Simulation summary

When RaHfO₃ (Pm-3m) is calculated with r2SCAN, on the structure from r2SCAN, of the electrons alone, the index of refraction computed with r²SCAN is 2.098 and the Δn (r2SCAN) is 0.000.
We ran HSE06 on KSi₂BS₆ (C2) and found that its computed band gap is 2.53 eV.
We ran r2SCAN on LiLa2Cd (Fm-3m) and found that its mass per unit volume is 5.48 g/cc, its cohesive energy per atom is 2.79 eV per atom and its D(EF) is 0.99 per eV per atom.
We ran r2SCAN on Ag₂F₃ (Pnma) and found that its ΔEf is -1.25 eV per atom.
We ran G₀W₀@r2SCAN (with r2SCAN's spin-orbit coupling added) on ZnAlSbTe (Pmn2₁) and found that its computed spin-orbit-corrected G0W0 minimum direct gap is 2.25 eV and its computed Eg,dir − Eg (G0W0+SOC) is 0.03 eV.
When CrMoO₄ (Cmmm) (element: Mo) is calculated with PBEsol+U+V, the mean U_LR is 4.86 eV, the metal–ligand Hubbard ⟨V⟩ (LR) is 1.24 eV and the d-orbital contribution to the valence band maximum from PBEsol+U+V is 43 %.
When BaHfCl₆ (P6₃/m) is calculated with r2SCAN+rVV10, the V/N is 29.8 Å³/atom.
We ran r2SCAN on Ir₂MnAl (I4/mmm) and found that its V/N is 13.6 Å³/atom.
When Sr2CoSbO6 (C2/m) is calculated with r2SCAN+U, the highest magnetic moment on any atom is 2.98 Bohr magnetons, the Js is 0.00 T and the energy of the lowest non-ferromagnetic order relative to the ferromagnetic state is -55 meV per magnetic atom.
When Li₂Mn₃Si₂O₈ (P1) is calculated with PBE, the ΔEf is -2.09 eV per atom.
When Si (I41/a) is calculated with PBE, the magnetic moment per atom is 0.00 μB per atom.
We ran r2SCAN on LiOsO3 (P63) and found that its mass per unit volume is 7.85 g/cc, its energy above the convex hull of competing phases is 47 meV atom⁻¹ and its cohesive energy per atom is 5.11 eV per atom.
When Bi₂AlS₂Cl₅ (P-1) is calculated with PBE, the mass per unit volume is 3.32 g/cc, the energy above the convex hull of competing phases is 29 meV atom⁻¹ and the cohesive energy per atom is 3.19 eV per atom.
We ran r2SCAN on CoH (P63/mmc) and found that its magnetic moment per atom is 0.76 μB per atom.
We ran PBE on LiZnMn2Se4 (I-4) and found that its mass per unit volume is 4.34 g/cc, its cohesive energy per atom is 3.23 eV per atom and its D(EF) is 0.38 per eV per atom.
When NaHg₂O₂I (P6₂22) is calculated with r2SCAN+rVV10, the static dielectric constant is 9.3.